ωB97M-V//r2SCAN+rVV10 with a CCSD(T) cluster correction gives the reaction PH3(g) + H* → PH2* + H2(g) (exchange with a surface group; the two bonds swap partners) at a surface Si atom on H-covered Si(111) (A = 1.15 nm² per surface cell) (remark: not checked against measurements) an adsorption energy before reaction, E(adsorbed) − E(separated) of -0.16 eV, a reaction energy after desorption of the gaseous product, relative to the separated reactants of -0.28 eV, an E_rxn with the gaseous product still adsorbed, relative to the separated reactants of -0.33 eV and a product desorption energy of 0.05 eV.

rev-vdW-DF2//r2SCAN+rVV10 gives the etch step (*O)SiF3 + NH3(g) → *OH + SiF3(NH2)(g) (NH3 breaking the last Si-O back bond; once the site has reacted with 2 HF) on low-cristobalite SiO₂(101) carrying 4.9 single silanol (≡Si–OH) sites per nm² (simulation cell of 1.63 nm²) (remark: not checked against measurements) an E_ads = E(surface + reactant) − E(surface) − E(reactant) of -0.91 eV, a relative energy of the separated products (separated reactants = 0) of 0.57 eV, a reaction energy E_rxn (separated reactants to separated products, best of the sites sampled) of 0.50 eV, an energy of reaction from infinitely separated reactants to surface-bound products prior to desorption of -0.10 eV and a desorption energy of the gas-phase product of 0.67 eV.